Simulation summary

Task: estimate the SevenNet-l3i5 (machine-learned potential) result for Li2PCl5 (I4/m, tetragonal).
Answer: Hill-averaged shear modulus GH 12.27 GPa, polycrystalline Young's modulus (Hill) 31.91 GPa, second-order elastic constant C11 51.71 GPa, second-order elastic constant C12 7.85 GPa, second-order elastic constant C13 13.51 GPa and second-order elastic constant C33 69.91 GPa

Q: What does SevenNet-l3i5 (machine-learned potential) give for CoCu (Cmmm, orthorhombic)?
A: The Hill-averaged shear modulus GH is 64.27 GPa, the polycrystalline Young's modulus (Hill) is 174.4 GPa, the νH is 0.357, the polycrystalline longitudinal sound velocity is 5.675 km/s, the S-wave velocity of the polycrystalline material is 2.678 km/s and the Debye temperature derived from elastic moduli is 399.3 K.

Q: What does EAM (force field) give for Co3Pt3Al2 (Fmmm) (remark: doubtful: it relaxed to a cell whose proportions differ from the given one's by over 8%)?
A: The Hill-averaged shear modulus GH is 61.11 GPa and the polycrystalline Young's modulus (Hill) is 166.2 GPa.

Task: estimate the PET-OMat-S (machine-learned potential) result for Mg3HgSTe3 (Pmm2, orthorhombic).
Answer: Hill-averaged shear modulus GH 12.72 GPa and polycrystalline Young's modulus (Hill) 34.15 GPa

Task: estimate the PET-OMat-S+D3(BJ) (machine-learned potential) result for Bi3SbSTe5 (P1, triclinic).
Answer: Hill-averaged shear modulus GH 17.49 GPa, polycrystalline Young's modulus (Hill) 45.17 GPa, νH 0.291, polycrystalline longitudinal sound velocity 2.840 km/s, S-wave velocity of the polycrystalline material 1.542 km/s and Debye temperature derived from elastic moduli 161.3 K

Q: What does PET-OMat-S (machine-learned potential) give for SiGe (R3, rhombohedral)?
A: The Hill-averaged shear modulus GH is 51.78 GPa, the polycrystalline Young's modulus (Hill) is 125.3 GPa, the second-order elastic constant C11 is 146.2 GPa, the second-order elastic constant C12 is 43.65 GPa, the second-order elastic constant C13 is 24.92 GPa and the second-order elastic constant C33 is 169.5 GPa.

Q: What does PET-OMat-S (machine-learned potential) give for Mn3TeO6 (R3)?
A: The Hill-averaged shear modulus GH is 49.11 GPa, the polycrystalline Young's modulus (Hill) is 130.7 GPa, the second-order elastic constant C11 is 226.9 GPa, the second-order elastic constant C12 is 119.2 GPa, the second-order elastic constant C13 is 80.53 GPa and the second-order elastic constant C33 is 169.3 GPa.

Task: estimate the PET-OMAD-S+D3(BJ) (machine-learned potential) result for In4Se3S (P-3m1, trigonal) (P-3m1-type order, 17% pairs of dissimilar atoms).
Answer: Hill-averaged shear modulus GH 17.46 GPa, polycrystalline Young's modulus (Hill) 45.11 GPa, largest normal-mode wavenumber at the simulation cell's Brillouin-zone center 271.2 1/cm, relative energy vs. P3m1 ordering 0.219 meV/atom and νH 0.292

Task: estimate the SevenNet-0 (machine-learned potential) result for ScYAl2As4 (I4/mmm, tetragonal).
Answer: Hill-averaged shear modulus GH 27.16 GPa, polycrystalline Young's modulus (Hill) 73.46 GPa, second-order elastic constant C11 170.2 GPa, second-order elastic constant C12 47.70 GPa, second-order elastic constant C13 38.06 GPa and second-order elastic constant C33 158.3 GPa

Q: What does r2SCAN give for HgMg3S3Se (P3m1, trigonal)?
A: The Hill-averaged shear modulus GH is 18.29 GPa, the polycrystalline Young's modulus (Hill) is 49.54 GPa, the second-order elastic constant C11 is 82.53 GPa, the second-order elastic constant C12 is 47.47 GPa and the second-order elastic constant C13 is 39.40 GPa.

Task: estimate the MEAM (force field) result for MnFe2Ni3 (P4/mmm).
Answer: Hill-averaged shear modulus GH 67.99 GPa, polycrystalline Young's modulus (Hill) 180.3 GPa, second-order elastic constant C11 315.6 GPa, second-order elastic constant C12 84.12 GPa, second-order elastic constant C13 114.8 GPa and second-order elastic constant C33 296.0 GPa

Q: What does PET-MAD-S 1.6 (machine-learned potential) give for MgCd3S2Se2 (P3m1)?
A: The Hill-averaged shear modulus GH is 16.77 GPa, the polycrystalline Young's modulus (Hill) is 45.56 GPa, the second-order elastic constant C11 is 76.20 GPa, the second-order elastic constant C12 is 44.72 GPa, the second-order elastic constant C13 is 38.22 GPa and the second-order elastic constant C33 is 89.49 GPa.

Task: estimate the PET-OMat-S (machine-learned potential) result for RuSe2 (Pa-3).
Answer: Hill-averaged shear modulus GH 86.70 GPa, polycrystalline Young's modulus (Hill) 215.5 GPa, second-order elastic constant C11 300.9 GPa, second-order elastic constant C12 59.21 GPa, second-order elastic constant C44 69.26 GPa and νH 0.243

Q: What does PET-OMat-S (machine-learned potential) give for Fe2Co2PtNi7 (Pmm2, orthorhombic)?
A: The Hill-averaged shear modulus GH is 91.18 GPa and the polycrystalline Young's modulus (Hill) is 236.1 GPa.

Q: What does WC give for Au2O (Pn-3m)?
A: The Hill-averaged shear modulus GH is 2.33 GPa, the polycrystalline Young's modulus (Hill) is 6.95 GPa, the second-order elastic constant C11 is 122.7 GPa, the second-order elastic constant C12 is 117.7 GPa, the second-order elastic constant C44 is 2.22 GPa and the νH is 0.490.

Q: What does PBEsol give for MgSnAs2 (I-42d, tetragonal) (with the lattice vectors of MgGeAs2)?
A: The Hill-averaged shear modulus GH is 16.32 GPa, the polycrystalline Young's modulus (Hill) is 45.81 GPa, the second-order elastic constant C11 is 99.93 GPa, the second-order elastic constant C12 is 71.41 GPa and the second-order elastic constant C13 is 74.15 GPa.

Q: What does PBEsol give for InBNP (P3m1, trigonal) (remark: doubtful)?
A: The Hill-averaged shear modulus GH is 75.58 GPa, the polycrystalline Young's modulus (Hill) is 191.3 GPa, the second-order elastic constant C11 is 247.5 GPa, the second-order elastic constant C12 is 74.56 GPa, the second-order elastic constant C13 is 55.61 GPa and the second-order elastic constant C33 is 373.1 GPa.

Q: What does PET-OMAD-S (machine-learned potential) give for Mg3Cu3Bi4 (P-43m, cubic)?
A: The Hill-averaged shear modulus GH is 3.58 GPa, the polycrystalline Young's modulus (Hill) is 10.48 GPa, the second-order elastic constant C11 is 49.17 GPa, the second-order elastic constant C12 is 44.96 GPa and the second-order elastic constant C44 is 5.12 GPa.

Q: What does SevenNet-l3i5 (machine-learned potential) give for InAlTe2 (R-3m, rhombohedral)?
A: The Hill-averaged shear modulus GH is 13.69 GPa, the polycrystalline Young's modulus (Hill) is 35.97 GPa, the second-order elastic constant C11 is 54.71 GPa, the second-order elastic constant C12 is 18.96 GPa, the second-order elastic constant C13 is 25.66 GPa and the second-order elastic constant C33 is 40.30 GPa.

Q: What does GFN1-xTB (tight binding) give for Ti3CN2 (Cmcm)?
A: The Hill-averaged shear modulus GH is 119.5 GPa, the polycrystalline Young's modulus (Hill) is 308.7 GPa, the largest normal-mode wavenumber at the simulation cell's Brillouin-zone center is 554.6 1/cm, the relative energy vs. Cmmm ordering is -3.099 meV/atom, the νH is 0.292 and the polycrystalline longitudinal sound velocity is 8.684 km/s.

Task: estimate the PET-OMat-S (machine-learned potential) result for PbSi4C5 (R3m).
Answer: Hill-averaged shear modulus GH 132.6 GPa, polycrystalline Young's modulus (Hill) 315.2 GPa, second-order elastic constant C11 366.1 GPa, second-order elastic constant C12 67.90 GPa, second-order elastic constant C13 55.98 GPa and second-order elastic constant C33 430.5 GPa

Task: estimate the SevenNet-0 (machine-learned potential) result for WVSiN (Pmm2, orthorhombic).
Answer: Hill-averaged shear modulus GH 48.33 GPa, polycrystalline Young's modulus (Hill) 137.0 GPa, νH 0.417, polycrystalline longitudinal sound velocity 6.083 km/s, S-wave velocity of the polycrystalline material 2.296 km/s and Debye temperature derived from elastic moduli 333.9 K

Task: estimate the PBE result for Ca2NCl (P-3m1, trigonal).
Answer: Hill-averaged shear modulus GH 27.66 GPa, polycrystalline Young's modulus (Hill) 71.02 GPa, second-order elastic constant C11 118.0 GPa, second-order elastic constant C12 38.24 GPa and second-order elastic constant C13 12.85 GPa

Task: estimate the r2SCAN result for Cd3F2Br4 (I4/mmm, tetragonal).
Answer: Hill-averaged shear modulus GH 10.78 GPa, polycrystalline Young's modulus (Hill) 29.00 GPa, second-order elastic constant C11 47.42 GPa, second-order elastic constant C12 21.95 GPa and second-order elastic constant C13 12.10 GPa

Task: estimate the PET-OMAD-S (machine-learned potential) result for In2GaBAs4 (I-4, tetragonal).
Answer: Hill-averaged shear modulus GH 36.59 GPa, polycrystalline Young's modulus (Hill) 93.29 GPa, second-order elastic constant C11 105.1 GPa, second-order elastic constant C12 52.32 GPa, second-order elastic constant C13 52.60 GPa and second-order elastic constant C33 96.86 GPa

Task: estimate the SevenNet-l3i5 (machine-learned potential) result for Ge2SSe (R-3m, rhombohedral).
Answer: Hill-averaged shear modulus GH 31.63 GPa, polycrystalline Young's modulus (Hill) 79.54 GPa, second-order elastic constant C11 96.58 GPa, second-order elastic constant C12 30.35 GPa, second-order elastic constant C13 40.21 GPa and second-order elastic constant C33 77.52 GPa

Q: What does MACE-MPA-0 (machine-learned potential) give for KScHf2O6 (Amm2, orthorhombic)?
A: The Hill-averaged shear modulus GH is 64.09 GPa, the polycrystalline Young's modulus (Hill) is 165.7 GPa, the νH is 0.293, the polycrystalline longitudinal sound velocity is 5.872 km/s, the S-wave velocity of the polycrystalline material is 3.180 km/s and the Debye temperature derived from elastic moduli is 437.6 K.

Q: What does SevenNet-l3i5 (machine-learned potential) give for HfSi3O8 (Immm)?
A: The Hill-averaged shear modulus GH is 130.5 GPa and the polycrystalline Young's modulus (Hill) is 332.6 GPa.

Task: estimate the PBE result for ScInN2 (C2, monoclinic).
Answer: Hill-averaged shear modulus GH 103.2 GPa and polycrystalline Young's modulus (Hill) 259.3 GPa

Task: estimate the PET-OMat-S (machine-learned potential) result for In4Ga4As7Sb (Amm2, orthorhombic).
Answer: Hill-averaged shear modulus GH 28.01 GPa and polycrystalline Young's modulus (Hill) 71.10 GPa

Experimentally, TiN (Fm-3m) at ambient pressure has a shear modulus of 173 GPa (Brillouin scattering), a Young's modulus of 340 GPa and a Poisson's ratio of 0.25. Experimentally, TiN (cubic, Fm-3m) at ambient pressure has a C11 of 625 GPa, a C12 of 165 GPa and a C44 of 170 GPa.
Task: estimate the PET-OMAD-S (machine-learned potential) result for TiN (Fm-3m, cubic) (9 GPa).
Answer: Hill-averaged shear modulus GH 170.6 GPa, polycrystalline Young's modulus (Hill) 428.7 GPa, second-order elastic constant C11 653.7 GPa, second-order elastic constant C12 113.9 GPa, second-order elastic constant C44 124.3 GPa and νH 0.257

Task: estimate the PBEsol result for In6PN5 (P31m) (remark: doubtful).
Answer: Hill-averaged shear modulus GH 45.99 GPa, polycrystalline Young's modulus (Hill) 122.2 GPa, second-order elastic constant C11 183.1 GPa, second-order elastic constant C12 94.48 GPa, second-order elastic constant C13 77.18 GPa and second-order elastic constant C33 204.8 GPa